When tetragonal Sr$_2$MnNbO$_6$ (space group I4/m) is calculated with PBEsol+DMFT, the maximum dynamically screened moment of a d shell in the paramagnetic state is 3.862 μ_B and the largest instantaneous d-shell moment m$_{inst}$ is 3.947 μ_B.